Calculations on Ba₂CuZnCr₂F₁₄ (space group #15) with r²SCAN+U yield a shortest Cr–F bond length of 1.89 Å, a shortest Cu–F bond length of 1.91 Å, a shortest Zn–F bond length of 2.09 Å and a shortest Ba–F bond length of 2.63 Å.

With r²SCAN, we obtain for La₂Ir₃InGa₄ (space group #115) a shortest Ir–Ga bond length of 2.50 Å, a shortest In–Ga bond length of 2.66 Å and a shortest La–Ir bond length of 3.23 Å.